Crystal; Space group; Theory; Volume [Å³ per atom]
rhombohedral AlLaBi2O6; R3, rhombohedral; vdW-DF3-opt2; 14.4